NH2/NH-terminated β-Si3N4(0001) (6.0 NH2/nm², 6.0 NH/nm²), etch step (*N)SiF3 + FNO(g) → *N(NO) + SiF4(g) (FNO breaking the last Si-N back bond; once the site has reacted with 2 HF), lateral cell size: 1.50 nm² by r2SCAN+rVV10 -> length of the new N-N bond in the product 1.34 Å